Calculated properties

When non-crystalline WMoB (atomic ratio W:Mo:B = 38:36:26) is calculated with r²SCAN (remark: a learned potential made the glass), the Young's modulus of elasticity is 214.299 GPa.
When Sn$_2$Co$_{21}$B$_6$ (space group #225) is calculated with r²SCAN, the per-axis rms displacement of Co atoms from equilibrium at 0 K is 0.040 Å, the per-axis rms displacement of Sn atoms from equilibrium at 0 K is 0.035 Å and the per-axis rms displacement of B atoms from equilibrium at 0 K is 0.061 Å.
We ran HSE06 + spin-orbit coupling on valence-band holes in In$_2$SrN$_2$ (space group #194) and found that its S (600 K, doping 1e+21 cm⁻³) is 73 μV/K.
When Ir$_9$Ru$_2$Ni (space group #123) is calculated with r²SCAN, the Θ$_{CW}$ is -5.7 K.
When an Al dopant on a Ge site in CaGe$_4$O$_9$ (space group #5) (site 4c at 0.22 0.29 0.32, in the growth that favours it most) is calculated with r2SCAN with HSE06 band edges (remark: further charges may be stable), the defect formation energy with E$_F$ halfway between the VBM and CBM is 1.09 eV.
When AuPt$_2$RhBa$_6$ (space group #146) is calculated with r²SCAN, the zz component of the Rh electric-field-gradient tensor in its principal axis system is -1.64 ×10²¹ V/m², the EFG asymmetry parameter η at the Rh site is 0.00, the zz component of the Au electric-field-gradient tensor in its principal axis system is -7.26 ×10²¹ V/m², the EFG asymmetry parameter η at the Au site is 0.00, the magnitude of the Au quadrupole coupling constant is 96.0 MHz and the highest NQR transition frequency for Au is 48.0 MHz.
When Ca$_4$SbPO (space group #107) is calculated with r2SCAN + spin-orbit coupling, the Seebeck coefficient S$_a$ of the undoped material at 600 K is -311 μV/K and the intrinsic Seebeck coefficient along the c axis at 600 K is -464 μV/K.
When a La dopant on a Ba site in hexagonal barium metatitanate (space group #194) (site 2b at 0 0 0.25, in the growth that favours it most) is calculated with r2SCAN with HSE06 band edges (remark: further charges may be stable; The perfect crystal gains by a distortion that a defect or a carrier set off in another calculation, so it is probably unstable at 0 K, and these numbers are for the undistorted form), the defect formation energy with E$_F$ halfway between the VBM and CBM is -1.20 eV.
We ran r2SCAN+rVV10 with HSE06 band edges on P3121 BiPO4(0001) on R-3m RbLuSe2(0001) and found that its electron barrier from RbLuSe$_2$ into BiPO$_4$ is -0.48 eV.
We ran r²SCAN on the Mössbauer signal from 193Ir nuclei in IrMnHf$_2$ (space group #123) and found that its Ir Mössbauer ΔE$_Q$ is -3.04 mm/s, its zz component of the Ir electric-field-gradient tensor in its principal axis system is -19.7 ×10²¹ V/m² and its EFG asymmetry parameter η at the Ir site is 0.00.
When platinic sulfate (space group #12) (at 600 K) is calculated with r2SCAN+rVV10, the phonon thermal conductivity (κ$_{ph}$) is 3.0 W/(m K), the isotopically pure κ$_{ph}$ is 3.0 W/(m K), the κ$_{ph}$ with boundary scattering for 100 nm grains is 2.7 W/(m K), the phonon thermal diffusivity D$_{ph}$ is 1.1 mm²/s and the heat-capacity-weighted mean anharmonic linewidth relative to frequency (%) is 2.6.
We ran r²SCAN on Pd$_3$IrGe$_4$ (space group #6) and found that its zz component of the Ir electric-field-gradient tensor in its principal axis system is -9.24 ×10²¹ V/m², its EFG asymmetry parameter η at the Ir site is 0.70, its magnitude of the Ir quadrupole coupling constant is 182 MHz and its highest NQR transition frequency for Ir is 98.3 MHz.
We ran r2SCAN+rVV10 on the interface between bismuth(0001) and Fe2P-structured palladium silicide (0001) and found that its work of adhesion (capped at twice the metal surface energy) is 0.48 J/m².
We ran r²SCAN on KCdZn$_2$B$_2$O$_6$F (space group #163) (at 300 K) and found that its isotopically pure κ$_{ph}$ is 1.9 W/(m K) and its heat-capacity-weighted mean anharmonic linewidth relative to frequency (%) is 4.8.
When a Cr dopant on an Al site in Al$_2$O$_3$ glass (mean over sites) is calculated with HSE (remark: this method failed its lab check; a learned potential made the glass; often metastable), the (2+/3+) CTL above the VBM is 0.00 eV and the (2+/3+) CTL below the CBM is 5.47 eV.
When SeS (space group P1) is calculated with r2SCAN+rVV10, the per-axis rms displacement of Se atoms from equilibrium at 0 K is 0.051 Å and the per-axis rms displacement of S atoms from equilibrium at 0 K is 0.061 Å.